Simulation summary

TiO2 (rutile phase, 8-f.u. supercell, 1 Ti replaced with Sn), coherent (110) epitaxy on RuO2, film space group C2/m, axes as in ideal rutile, chosen so that a ≤ b / r²SCAN+rVV10 (remark: not checked against measurements) / lattice constant a 4.516 Å / cell length b 4.516 Å / c 3.106 Å / V_cell/Z 31.67 Å3 / maximum lattice angle deviation from 90° 1.1 °
wz-Al0.67Sc0.33N with a cation-site Ga concentration of 16.7%, (0001) film, +1% epitaxial strain, one Al24Sc16Ga8N48 SQS supercell / r2SCAN (remark: not checked against measurements) / a 3.305 Å / lattice parameter c 5.005 Å
rock-salt MgO with 2 Be for Mg in 16 formula units, one quasi-random cell, (001) film at -1% biaxial strain, space group P1, pseudocubic axes a ≤ b / LDA (remark: not checked against measurements) / lattice constant a 4.094 Å / cell length b 4.102 Å / c 4.161 Å / V_cell/Z 17.47 Å3 / maximum lattice angle deviation from 90° 0.5 °
ZB Al0.75Sc0.25N:Zn,O (4.17% of cations replaced by Zn, 4.17% of anions by O), unstressed, disorder represented by a single Al34Sc12Zn2N46O2 quasirandom cell / PBEsol (remark: not checked against measurements) / a 4.500 Å
YB12 (Fm-3m) / r2SCAN / lattice constant a 7.489 Å [experiment: a = 7.468 Å (cubic)]
AlN with 16.7% cation-site Ga doping in the layered-hexagonal (h-BN-type) phase, layers held planar, unstressed, disorder represented by a single Al40Ga8N48 quasirandom cell / LDA / a 3.278 Å / lattice parameter c 4.189 Å
polar orthorhombic (Pca21) HfO2 with Y on 6.25% of the cation sites and Ta on 6.25% of the cation sites, (001) film at -2% biaxial strain, one quasi-random Hf28Y2Ta2O64 cell / LDA (remark: not checked against measurements) / a 5.085 Å / b-axis length 4.889 Å / lattice parameter c 5.083 Å
wurtzite GaN with Be on 8.33% of the cation sites and Sn on 8.33% of the cation sites, stress-free, one quasi-random Ga40Be4Sn4N48 cell / LDA (remark: not checked against measurements) / a 3.152 Å / lattice parameter c 5.133 Å